First-principles data

tetragonal copper nitroprusside (FeCuC5N6O) (-0.8% biaxial strain in the (110) plane) was studied in DFT-PBEsol, where its volume equals 19 Å³ per atom.
Co3Pt2PdNi2 intermetallic (Pmmm) (+1.2% uniaxial strain along [001]) was studied in DFT (LDA), where its density of states within about 0.2 eV of the Fermi level equals 1.258 states/eV per atom, its spin polarisation near the Fermi level equals -68.57 % and its largest spin moment on one atom equals 1.902 μB.
ordered ScP0.8Sb0.2 (R-3m) was studied in DFT-HSE06 (remark: doubtful: it includes the strain energy of another functional's geometry), where its energy of formation equals -1.6 eV per atom.
ordered Sr0.5Ca0.5Te2 (P4/nbm) was studied in DFT-HSE06, where its calculated band gap equals 0.8 eV.
Within DFT-r2SCAN, ordered MgS0.25Se0.75 (Pmm2) is found to have a volume of 25 Å³ per atom.
C6N6O3 (P2_1) (+2.25% biaxial strain in the (001) plane, other dimensions held) was studied in rVV10, where its energy relative to the unstrained cell equals 0.988 meV/atom and its mean in-plane stress, positive in tension equals 0.509 GPa.
Within DFT-HSE06, VNi5 (F-43m) is found to have a density of states within about 0.2 eV of the Fermi level of 0.500 states/eV per atom.
Co2CuAl3 intermetallic (P4/mmm) (+0.75% biaxial strain in the (100) plane) was studied in DFT (LDA), where its volume equals 11 Å³ per atom.
Within TPSS, Sc3TaCo4 intermetallic (P4/mmm) (+1% biaxial strain in the (001) plane) is found to have a density of states within about 0.2 eV of the Fermi level of 0.955 states/eV per atom.
CaFe7O12 (Im-3) was studied in DFT-PBEsol (remark: not the ground state; doubtful), where its density equals 5.775 g/cm³ and its mean distance to the nearest neighbour equals 1.900 Å.
Within PET-OMAD-S (machine-learned potential), Ti2NbMo5 intermetallic (P4/mmm) is found to have a transverse speed of sound in a polycrystal of 2.267 km/s and an elastic Debye temperature of 306.0 K.
Within DFT-PBEsol, Cu2CdSiSe4 (I-42m) is found to have a hole mass (harmonic mean over directions) of 0.158 m_e, a shear modulus (Hill average) of 25.24 GPa, a Young's modulus (Hill average) of 67.57 GPa, an elastic constant C11 of 93.14 GPa and an elastic constant C12 of 61.90 GPa.
Within DFT-r2SCAN, BaCdNH (P6_3mc) is found to have a density of 5.804 g/cm³, a mean distance to the nearest neighbour of 2.186 Å, a lattice constant a of 3.838 Å and a lattice constant c of 11.88 Å.
Within DFT-PBEsol, V7Ru (I4/mmm) (-1.5% uniaxial strain along [001]) is found to have a density of states within about 0.2 eV of the Fermi level of 1.054 states/eV per atom, an energy relative to the unstrained cell of 2.089 meV/atom and a uniaxial stress, positive in tension of -3.562 GPa.
CSe2 (P-3m1) was studied in r2SCAN+rVV10, where its density of states within about 0.2 eV of the Fermi level equals 0.562 states/eV per atom, its mean Fermi velocity equals 6.303 10⁵ m/s and its energy relative to the Cmce structure equals 764.9 meV/atom.
Within DFT-r2SCAN, Cu4In2Al2S6TeSe (P1) (at 2 GPa) is found to have a volume of 21 Å³ per atom.